Crystal	System	Functional	Remark	Energy of the heaped or upright form less the flat-lying form [eV]
6-atom Ni cluster on bare β-Si3N4(0001)	no reaction with the surface	rev-vdW-DF2	the same calculation in r2SCAN+rVV10 missed its lab check; the surface is metastable, as it has a lower form	0.59
a 3-atom Au cluster on bare θ-TaN(0001), ending in Ta	unreacted with the surface	DFT-PBEsol	the same calculation in r2SCAN+rVV10 missed its lab check	1.63
supported Ir_3 cluster on bare α-Al2O3(0001)	no reaction with the surface	r2SCAN+rVV10	this method missed its lab check; the flat form isn't level	0.17
a 4-atom Mo cluster on monolayer MoTe2	unreacted with the surface	r2SCAN+rVV10 in VASP	this method missed its lab check; the program warned about an electronic state	-0.38